Al₂B₃GaN₆ (Cm, monoclinic) / SevenNet-l3i5+D3(BJ) (machine-learned potential) (remark: without LO-TO splitting) / highest phonon wavenumber at q = 0 (without LO–TO splitting): 1294 cm-1
La3CoNi2Hg (Cmcm) / DFT-PBE / volume per atom: 22 A^3/atom
B₄Co₂FePd (Pm, monoclinic) / DFT-PBEsol (remark: doubtful) / average DOS within approximately ±0.2 eV of the Fermi level: 0.238 states/eV per atom
NbS₈Ti₂V (Pmmm, orthorhombic), under +4.5% shear between [010] and [100] / AM05 / average DOS within approximately ±0.4 eV of the Fermi level: 0.480 states/eV per atom / largest local magnetic moment (spin contribution): 0.000 μ_B
CdI2-type PtSe₂, uniaxial strain ε = -1% along [1-100] / optB88-vdW (remark: doubtful: it relaxed to a cell whose proportions differ from the given one's by over 8%) / calculated bandgap energy: 0.0 eV; vs observed: PtSe2 (1T, P-3m1): band gap 0.62 eV (film, bilayer, scanning tunneling spectroscopy)
Al₆Rh₃Ti (Amm2, orthorhombic), under 5 GPa / DFT-PBEsol / volume per atom: 14 A^3/atom
MoNbS₄ (P-6m2, hexagonal), +4.5% biaxial (0001) strain at constant perpendicular cell length / PBE+D3(BJ) / average nearest-neighbor distance ⟨dNN⟩: 2.470 Å / shortest center-to-vertex distance in the S coordination polyhedron: 2.456 Å / distance from sulfur to the furthest atom in its first coordination sphere: 2.485 Å
O₅Ta₂ (Pmmn, orthorhombic) / HSE06@PBE / calculated bandgap energy: 4.0 eV; vs observed: O5Ta2 (phase not stated): band gap 4.0 eV (n-type)